Simulation summary

compound, symmetry, case, method, "near-Fermi-level density of states (DOS, window half-width ≈ 0.2 eV) [states/eV per atom]", E(ε) − E(0) [meV per atom], mean in-plane stress σ∥ (positive = tensile) [GPa]
La2Cu2PbSn, P-6m2, +0.8% biaxial strain in the (0001) plane, PBEsol, 0.298, 1.400, 1.105